gas-phase dissociative ionization e⁻ + GaH(NMe3) → GaH⁺ + NMe3 + 2 e⁻
functional: ωB97M-V//ωB97X-D3(BJ)
remark: not checked against measurements
thermochemical threshold energy at 0 K: 9.02 eV

gas-phase dipolar dissociation e⁻ + CoI(CO)3 → CoI(CO)2⁻ + CO⁺ + e⁻
functional: PBE0-D3(BJ)//ωB97X-D3(BJ)
remark: not checked against measurements; a ground state's spin is unsure
thermochemical threshold energy at 0 K: 13.16 eV

gas-phase dissociative electron attachment e⁻ + Si(iBu)Cl2 → Si(iBu)Cl⁻ + Cl
functional: r2SCAN-D4//ωB97X-D3(BJ)
remark: not checked against measurements
thermochemical threshold energy at 0 K: 2.59 eV

the gas-phase dissociative ionization e⁻ + ZrCl(NMe2) → ZrCl⁺ + NMe2 + 2 e⁻
functional: ωB97M-V//ωB97X-D3(BJ)
remark: not checked against measurements; a ground state's spin is unsure
thermochemical threshold energy at 0 K: 10.48 eV

Bi(SiH3)2⁻ + SiH3 channel of dissociative attachment to Bi(SiH3)3 in the gas phase
functional: CCSD(T)//ωB97X-D3(BJ)
remark: not checked against measurements
thermochemical threshold energy at 0 K: 0.28 eV

gas-phase ion-pair formation e⁻ + Ni(EtCp)2 → Ni(EtCp)⁺ + EtCp⁻ + e⁻
functional: PBE0-D3(BJ)//ωB97X-D3(BJ)
remark: not checked against measurements; a ground state's spin is unsure
thermochemical threshold energy at 0 K: 8.42 eV

gas-phase dissociative electron attachment e⁻ + BF3(SMe2) → BF2(SMe2)⁻ (as loosely held pieces) + F
functional: CCSD(T)//ωB97X-D3(BJ)
remark: not checked against measurements
thermochemical threshold energy at 0 K: 6.24 eV

gas-phase dissociative ionization e⁻ + Mo(tBu)F5 → MoF5 + tBu⁺ + 2 e⁻
functional: ωB97M-V//ωB97X-D3(BJ)
remark: not checked against measurements
thermochemical threshold energy at 0 K: 7.49 eV